{"compound": "Si: the Si(001) surface with 2 F and 1 O added, structure 67b87b", "method": "PBEsol", "energy referenced to the starting point [eV]": -3.72}